r2SCAN-D4//ωB97X-D3(BJ) run on gas-phase ion-pair formation e⁻ + ZnEt(NiPr2) → ZnEt⁻ + NiPr2⁺ (rearranged) + e⁻ (remark: not checked against measurements) finished: thermochemical threshold energy at 0 K = 7.44 eV
r2SCAN-D4//ωB97X-D3(BJ) run on the gas-phase dissociative electron attachment e⁻ + C2F5CH2OH → CF3CF2CHOH⁻ (rearranged) + H, parent molecule: 2,2,3,3,3-pentafluoro-1-propanol (remark: not checked against measurements) finished: thermochemical threshold energy at 0 K = 0.26 eV
CCSD(T)//ωB97X-D3(BJ) run on polar dissociation of an isolated PO(OH)2 molecule to P(OH)2⁺ and O⁻ by electron impact (remark: not checked against measurements) finished: thermochemical threshold energy at 0 K = 11.11 eV
ωB97M-V//ωB97X-D3(BJ) run on dissociation of an isolated TeCl(NCO) molecule into Te(NCO) and Cl⁻ upon capture of a free electron (remark: not checked against measurements) finished: thermochemical threshold energy at 0 K = -1.06 eV
ωB97M-V//ωB97X-D3(BJ) run on gas-phase ion-pair formation e⁻ + GaMeCl → GaCl⁻ + CH3⁺ + e⁻ (remark: not checked against measurements) finished: thermochemical threshold energy at 0 K = 10.38 eV
PBE0-D3(BJ)//ωB97X-D3(BJ) run on the gas-phase dissociative electron attachment e⁻ + ZrCl3(NEt2) → ZrCl2(NEt2)⁻ + Cl (remark: not checked against measurements) finished: thermochemical threshold energy at 0 K = 4.34 eV
ωB97M-V//ωB97X-D3(BJ) run on gas-phase dissociative ionization e⁻ + B(O)Me → BO⁺ + CH3 + 2 e⁻ (remark: not checked against measurements) finished: thermochemical threshold energy at 0 K = 17.99 eV
ωB97M-V//ωB97X-D3(BJ) run on gas-phase dissociative electron attachment e⁻ + Ru(acac)(cod) → Ru(acac)⁻ + cod, acac: acetylacetonato, cod: 1,5-cyclooctadiene (remark: not checked against measurements) finished: thermochemical threshold energy at 0 K = 3.14 eV
CCSD(T)//ωB97X-D3(BJ) run on Ge⁻ + N channel of DEA to gaseous GeN, parent molecule: germanium mononitride (remark: not checked against measurements) finished: thermochemical threshold energy at 0 K = 2.16 eV
B2GP-PLYP-D3(BJ)//ωB97X-D3(BJ) run on dissociation of an isolated WOBr2 molecule into WBr2 and O⁻ upon capture of a free electron (remark: not checked against measurements; a ground state's spin is unsure) finished: thermochemical threshold energy at 0 K = 6.54 eV
r2SCAN-D4//ωB97X-D3(BJ) run on electron-induced cleavage of a free Ni(CO)2(OH2) molecule into neutral Ni(CO)2, the H2O⁺ fragment ion and 2 outgoing electrons (remark: not checked against measurements) finished: thermochemical threshold energy at 0 K = 13.05 eV
ωB97M-V//ωB97X-D3(BJ) run on gas-phase dissociative electron attachment e⁻ + IrCp(cod) → Ir(cod)⁻ + Cp, cod: 1,5-cyclooctadiene (remark: not checked against measurements) finished: thermochemical threshold energy at 0 K = 4.68 eV
ωB97M-V//ωB97X-D3(BJ) run on gas-phase dissociative electron attachment e⁻ + SnCl(OMe) → Sn(OMe)⁻ + Cl (remark: not checked against measurements) finished: thermochemical threshold energy at 0 K = 3.29 eV
ωB97M-V//ωB97X-D3(BJ) run on gas-phase ion-pair formation e⁻ + AlMe(SiH3) → Al(SiH3)⁺ + CH3⁻ + e⁻ (remark: not checked against measurements) finished: thermochemical threshold energy at 0 K = 9.26 eV
PBE0-D3(BJ)//ωB97X-D3(BJ) run on gas-phase ion-pair formation e⁻ + HBr → Br⁻ + H⁺ + e⁻ (remark: not checked against measurements) finished: thermochemical threshold energy at 0 K = 13.99 eV
B2GP-PLYP-D3(BJ)//ωB97X-D3(BJ) run on gas-phase dissociative ionization e⁻ + Mg(NMe2)(OH) → Mg(NMe2)⁺ + OH + 2 e⁻ (remark: not checked against measurements; a ground state's spin is unsure) finished: thermochemical threshold energy at 0 K = 11.49 eV